Calculated properties

When the reaction NH3(g) → NH2* + H* (dissociative adsorption; NH2 goes to the Si atom and H to the Ge atom) at the two atoms of one dimer (bare Si and bare Ge) on clean Si(001)-(2×1) (periodic surface cell, 2.36 nm²) is calculated with transition-state theory on rev-vdW-DF2//r2SCAN+rVV10 (remark: r2SCAN+rVV10 missed its lab check on barriers), the log10 of the rate constant in s⁻¹ from the adsorbed state at 800 °C is 8.0 and the log10 of the rate constant in s⁻¹ from the adsorbed state at 1000 °C is 8.8.

We ran transition-state theory on HSE06-D3(BJ)//r2SCAN+rVV10 with a ωB97M-V cluster correction on the reaction AsH3(g) → AsH2* + H* (dissociative adsorption) at the two atoms of one dimer (bare Si and bare Si) on otherwise Cl-terminated Si(001)-(2×1) (periodic surface cell, 2.36 nm²) (remark: r2SCAN+rVV10 missed its lab check on barriers) and found that its log10 of the rate constant in s⁻¹ from the adsorbed state at 1000 °C is 9.7.

We ran transition-state theory on ωB97M-V//r2SCAN+rVV10 on the etch step (*O)2SiF(OH) + HF(g) + HF(g) → (*O)SiF2(OH) + *OH + HF(g) (HF breaking the Si-O back bond, with a second HF as the proton's relay) on amorphous SiO2 with 4.1 OH per nm² (at a site where one Si atom starts bonded to F at 1.59, O at 1.59, O at 1.61, O at 1.63 Å, 1.45 nm² cell) (remark: r2SCAN+rVV10 missed its lab check on barriers; one patch of a glass that a learned potential made; one site of one small amorphous model; the reference surface relaxed to a lower form; the surface is metastable, as it has a lower form) and found that its log10 of the rate constant (s⁻¹) from the adsorbed state at 25 °C is -3.4, its log10 of the rate constant (s⁻¹) from the adsorbed state at 250 °C is 2.9 and its log10 of the rate constant (s⁻¹) from the adsorbed state at 600 °C is 6.2.